DFT results

- Ti<sub>6</sub>SeO<sub>5</sub> (P-62m), (10-10)-plane biaxial strain: +2%: GGA-PBEsol average volume per atom 10.9 A^3/atom
- Ag<sub>2</sub>ZnPt (P-6m2): SevenNet-0 (machine-learned potential) average volume per atom 16.5 A^3/atom
- MgLa2HfO6 (C2/m): r²SCAN average volume per atom 13.1 A^3/atom
- Ni<sub>3</sub>FeCo<sub>4</sub> (Im-3m): MEAM (force field) average volume per atom 11.3 A^3/atom